W2GeSi3 (Cm) by HSE06 (remark: doubtful: it includes the strain energy of another functional's geometry) => formation energy per atom -0.25 eV/atom